amorphous mixed oxide of indium, gallium and zinc in the atomic proportions 1:1:4, O atom (bonded to 2 In and 1 Zn at 1.93 to 2.16 Å), defect-free, quenched sample 1
functional: LAK on r²SCAN geometries
remark: such values missed their lab check; a learned potential made the glass
oxygen-17 quadrupolar coupling C_Q: 2.70 MHz

Ru(0001) (clean surface), pentakis(dimethylamido)tantalum adsorbed on a full inhibitor layer of (dimethylamino)trimethylsilane (bound by SiMe3(NMe2) → SiC5H14N* + ½ H2; 1.9 per nm²), 1.57 nm² cell, gas at 10 Pa
functional: transition-state theory on r²SCAN+rVV10
remark: not checked against measurements; with estimated vibrations
log10 of the equilibrium fractional coverage by the intact molecule at 250 °C, ignoring reactions: -10.5

AlMe2Cl adsorbed on Ir(111), with a quarter layer of O in fcc hollows (2×2), coverage 0.98 per nm², intact
functional: r²SCAN+rVV10
remark: not checked against measurements; at best metastable, as a reacted form is lower in r2SCAN+rVV10
E_ads (vs. ½ [AlMe2Cl]2): -1.47 eV

H_i near the interface of Al0.25Ga0.75N grown pseudomorphically on GaN(0001), 0.1 Å into the Al0.25Ga0.75N from interface 2, the N face, (000-1), of GaN against Al0.25Ga0.75N, bonded to 1 Ga + 1 N at charge +1, bonded to 1 Al + 2 Ga at charge -1
functional: r2SCAN meta-GGA
remark: one site in one model; shallow levels aren't counted
q(EF = E_VBM), GaN: 1 e
stable charge state at the CBM of GaN: -1 e

H-covered (000-1) face of 4H-SiC, reaction SiH2(g) + H* → SiH3* (insertion in a surface bond) at a surface C atom, 0.98 nm² cell
functional: ωB97M-V//r²SCAN+rVV10
remark: not checked against measurements; a structure isn't fully relaxed
precursor-state adsorption energy before reaction (negative = bound): -0.35 eV
overall reaction energy, from the separated reactants to the product: -2.82 eV

bare TiN(100), reaction HfCp2Me2 → Hf(C5H5)2Me* + Me* (HfCp2Me2 = bis(cyclopentadienyl)dimethylhafnium), 1.16 nm² cell, gas at 10 Pa
functional: transition-state theory on r²SCAN+rVV10
remark: this method missed its lab check on sticking probabilities
base-10 logarithm of the Arrhenius A factor for reaction from the adsorbed precursor state in s⁻¹ at 250 °C: 12.6
common logarithm of the forward reaction rate coefficient (per second, from the adsorbed state) at 250 °C: 3.0

gas-phase reaction HfCl4 + cyclo[CH2SiH2CH2SiH2] → Hf(CH2SiH2CH2SiH2Cl)Cl3, second reactant: a molecular model of a carbosilane ring of two Si; surface modeled: a low-k organosilicate
functional: transition-state theory with Eckart tunneling on r²SCAN-D4//ωB97X-D3(BJ)
remark: not checked against measurements; another of the model's groups binds in the highest saddle, which may lie too low
log10(k∞/cm³ molecule⁻¹ s⁻¹) at 100 °C: -29.0
log10(k∞/cm³ molecule⁻¹ s⁻¹) at 200 °C: -26.0
log10(k∞/cm³ molecule⁻¹ s⁻¹) at 300 °C: -24.1
log10(k∞/cm³ molecule⁻¹ s⁻¹) at 400 °C: -22.6

isolated neutral Se–In atom pair, lowest electronic state found, relative to the separate atoms
functional: scalar-relativistic Hartree-Fock
remark: not checked against measurements
interaction energy ΔE_int at 0.3 Å: 10045.8 eV
interaction energy ΔE_int at 0.35 Å: 6790.5 eV
interaction energy ΔE_int at 0.45 Å: 3394.9 eV
interaction energy ΔE_int at 0.5 Å: 2433.4 eV
interaction energy ΔE_int at 0.6 Å: 1361.0 eV
interaction energy ΔE_int at 0.7 Å: 820.0 eV